First-principles data

With LDA, we obtain for monoclinic Ni3Ga2Sn2 (C2/m) (remark: doubtful: it includes the strain energy of another functional's geometry) a formation enthalpy of -0.2 eV/atom. With r2SCAN+D3(BJ), we obtain for trigonal W2Mo2S7Se (P3m1) a formation enthalpy of -1.0 eV/atom. With AM05, we obtain for the (100) surface plane of monoclinic NbAs2 (C2/m) (8.1 Å thick layer) a work function Φ of 4.4 eV. Calculations on monoclinic InGaScAlO6 (Cm) with PBE (remark: doubtful) yield a direction-averaged hole mass mh (harmonic mean) of 2.314 m0.